Simulation summary

| Formula | Case | Functional | Remark | Result |
|---|---|---|---|---|
| Ir(acac)3 adsorbed on Si-precovered Ir(111) (15.5 Si/nm²) | 1.61 nm² cell, acac: acetylacetonate | optB88-vdW//rev-vdW-DF2 | the same calculation in rev-vdW-DF2 missed its lab check on clean surfaces | E_ad (negative = bound) -0.88 eV |
| HMe-amd adsorbed on Ni-terminated δ-Ni2Si(100) (axes b < a < c) | HMe-amd: N,N'-dimethylacetamidine | RPBE//rev-vdW-DF2 | the same calculation in rev-vdW-DF2 missed its lab check | E_ad (negative = bound) -0.72 eV; energy of formation from CH4(g), NH3(g) and H2(g) 4.60 eV |
| Al(CH3CH(CH2)CH3)3 adsorbed on Al/Co-terminated CoAl(110) | - | rev-vdW-DF2 | this method missed its lab check; some starts fell apart, so it may be short-lived | E_ad (negative = bound) -1.84 eV; formation energy with Al(s), CH4(g) and H2(g) as reference states 5.96 eV |
| I2 adsorbed at the Al-terminated γ-TiAl(110) surface | - | rev-vdW-DF2 | this method missed its lab check | E_ad (negative = bound) -1.29 eV; E_f (vs. HI(g), H2(g)) -1.27 eV |